Simulation summary

We ran HSE on Ag at the Hf position in ordered Hf₀.₅Zr₀.₅O₂ in P2₁ (an ordered alloy) and found that its dNN(Ag–O) at q = -2 is 2.09 Å, its displacement of Ag from the lattice site in charge state -2 is 0.19 Å, its dNN(Ag–O) at q = -3 is 2.19 Å and its displacement of Ag from the lattice site in charge state -3 is 0.11 Å.

We ran HSE on Ag at the Y position in Y₃Al₅O₁₂ garnet and found that its dNN(Ag–O) at q = +2 is 2.15 Å, its displacement of Ag from the lattice site in charge state +2 is 0.38 Å, its dNN(Ag–O) at q = +1 is 2.23 Å, its displacement of Ag from the lattice site in charge state +1 is 0.23 Å, its dNN(Ag–O) at q = 0 is 2.03 Å and its displacement of Ag from the lattice site in charge state 0 is 0.25 Å.